Computed values

Compound & Symmetry & System & Functional & Result \\
\hline
Hg3SSeTe(11-20) slab & P3m1 & 4.5 Å film & DFT (PBE) & mean NN distance 2.600 Å; distance between the top and bottom atomic planes of the slab 3.103 Å; minimum interatomic distance 2.501 Å \\
Al2AsSb(11-20) slab & R3m & 14.6 Å film & DFT-LDA & mean NN distance 2.482 Å; distance between the top and bottom atomic planes of the slab 13.36 Å; minimum interatomic distance 2.408 Å \\
Co & - & (001) film, about 14 Å thick, with Fe for the outermost Co & DFT (PBEsol) & mean NN distance 2.436 Å; distance between the outermost atomic planes 12.18 Å; nearest-neighbour separation between a substitutional atom and the host film 2.485 Å \\
magnesia & - & (10-10) film, about 12 Å thick, with Zn for the outermost Mg & DFT (PBEsol) & mean NN distance 1.992 Å; distance between the outermost atomic planes 10.01 Å; nearest-neighbour separation between a substitutional atom and the host film 1.969 Å \\
Si2CGe(11-20) slab & P3m1 & 3.4 Å film & DFT (PBEsol) & mean NN distance 1.920 Å; distance between the top and bottom atomic planes of the slab 2.862 Å; minimum interatomic distance 1.768 Å \\
ε-dititanium nitride(1 0 0) slab & - & 12.4 Å film & DFT (PBE) & mean NN distance 2.059 Å; distance between the top and bottom atomic planes of the slab 11.38 Å; minimum interatomic distance 1.979 Å \\
BiSbSeTe2 & P21/m & sheet, 1 layer & PBE+D3(BJ) & mean NN distance 2.978 Å; distance between the outermost atomic planes 7.188 Å; unit cell dimension a 4.208 Å; unit-cell parameter b 7.301 Å \\
alpha-GeTe & R3m & (11-20) surface, 16.9 Å film & DFT (PBE) & mean NN distance 2.803 Å; distance between the top and bottom atomic planes of the slab 15.04 Å; minimum interatomic distance 2.775 Å \\
IrPd2(0 1 0) slab & Cmmm & 5.8 Å film & DFT (PBEsol) & mean NN distance 2.673 Å; distance between the top and bottom atomic planes of the slab 3.950 Å; minimum interatomic distance 2.645 Å \\
Sb2Te3 & R-3m & sheet, 1 layer & PBE+D3(BJ) & mean NN distance 3.024 Å; distance between the outermost atomic planes 7.407 Å; unit cell dimension a 4.239 Å \\
Sn3S2Se4 & Cm & sheet, 1 layer & PBE+D3(BJ) & mean NN distance 2.653 Å; distance between the outermost atomic planes 3.264 Å; unit cell dimension a 3.773 Å; unit-cell parameter b 19.58 Å \\
RuNiAl2(1 1 0) slab & P4/mmm & 6.3 Å film & DFT (PBEsol) & mean NN distance 2.490 Å; distance between the top and bottom atomic planes of the slab 4.235 Å; minimum interatomic distance 2.415 Å \\
ZrPt3Se8 & - & sheet & DFT (PBEsol) & mean NN distance 2.522 Å; distance between the outermost atomic planes 2.968 Å; unit cell dimension a 7.308 Å; Pt–neighbour distance averaged over the 6 closest atoms 2.512 Å; Zr–neighbour distance averaged over the 6 closest atoms 2.694 Å \\
InScO3(11-20) slab & R3c & 5.5 Å film & DFT (PBE) & mean NN distance 2.043 Å; distance between the top and bottom atomic planes of the slab 4.585 Å; minimum interatomic distance 1.917 Å \\
palladium diantimonide(0 0 1) slab & Pa-3 & 6.5 Å film & DFT (PBEsol) & mean NN distance 2.568 Å; distance between the top and bottom atomic planes of the slab 4.380 Å; minimum interatomic distance 2.565 Å \\
InGaAsSb(11-20) slab & R3m & 4.4 Å film & DFT (PBE) & mean NN distance 2.549 Å; distance between the top and bottom atomic planes of the slab 2.841 Å; minimum interatomic distance 2.463 Å \\
SnPb2Ge3(1 0 0) slab & I-4m2 & 6.7 Å film & DFT (PBE) & mean NN distance 2.772 Å; distance between the top and bottom atomic planes of the slab 5.305 Å; minimum interatomic distance 2.704 Å \\
ZrTiNbN3 & Imm2 & (010) surface, 6.6 Å film & DFT (PBEsol) & mean NN distance 2.108 Å; distance between the top and bottom atomic planes of the slab 4.596 Å; minimum interatomic distance 2.007 Å \\
ilmenite magnesium metastannate(11-20) slab & - & 5.3 Å film & DFT (PBEsol) & mean NN distance 2.002 Å; distance between the top and bottom atomic planes of the slab 4.387 Å; minimum interatomic distance 1.974 Å \\
nickel disilicide(11-20) slab & P-3m1 & 5.7 Å film & DFT (PBEsol) & mean NN distance 2.245 Å; distance between the top and bottom atomic planes of the slab 3.954 Å; minimum interatomic distance 2.205 Å \\
ScCoSi(0 1 0) slab & Pnma & 5.9 Å film & DFT-LDA & mean NN distance 2.359 Å; distance between the top and bottom atomic planes of the slab 4.083 Å; minimum interatomic distance 2.222 Å \\
CrSnO4(1 0 0) slab & Cmmm & 9.8 Å film & DFT (PBEsol) & mean NN distance 1.900 Å; distance between the top and bottom atomic planes of the slab 9.197 Å; minimum interatomic distance 1.817 Å \\
Cd2Zn3S3Se2 & R3m & (11-20) surface, 3.9 Å film & DFT-LDA & mean NN distance 2.286 Å; distance between the top and bottom atomic planes of the slab 2.866 Å; minimum interatomic distance 2.214 Å \\
PbSnSTe(11-20) slab & R3m & 6.5 Å film & DFT (PBEsol) & mean NN distance 2.718 Å; distance between the top and bottom atomic planes of the slab 4.553 Å; minimum interatomic distance 2.431 Å \\